{"compound": "2D heterostructure HfSSe/HfNBr", "method": "HSE06 with r2SCAN's spin-orbit shift", "calculated energy gap of HfNBr [eV]": 2.97, "calculated energy gap of HfSSe [eV]": 1.41}